Simulation summary

[PET-MAD-S 1.6 (machine-learned potential)] beryllium selenide (BeSe2) (P6_3/mmc), at 2 GPa: enthalpy difference with respect to the Pnnm structure = 65.45 meV per atom